Simulation summary

| Compound | Method | Remark | lg(k_des/s⁻¹) at T = 200 °C | lg(k_des/s⁻¹) at T = 300 °C | lg(k_des/s⁻¹) at T = 400 °C |
|---|---|---|---|---|---|
| SiH3OC(CH3)(CHC(CH3)(O)) on Mo(110) | detailed balance with unit sticking on rev-vdW-DF2 | this method missed its lab check on binding energies; a lower, chelated state may have been missed; some starts fell apart, so it may be short-lived | -27.3 | -19.1 | -13.3 |